Computed values

When substitutional S on Si sites at the (113) twin boundary in C54 TiSi2 (1.4 solute atoms per nm², with a the shortest axis and c the longest) is calculated with r2SCAN, the shortest S-Ti contact is 2.32 Å, the shortest S-Si contact is 2.54 Å, the sulfur solute charge by Bader partitioning is -1.36 e and the normal expansion relative to the clean grain boundary is 0.00 Å.